Simulation summary

With DFT-HSE06, we obtain for MgFeCr4O8 (space group F-43m) (remark: the magnetic order is undecided) a net spin moment of 0.1 μ_B/atom.
Calculations on BaCdPF (space group P4/nmm) with DFT-r2SCAN yield a net spin moment of 0.0 μ_B/atom.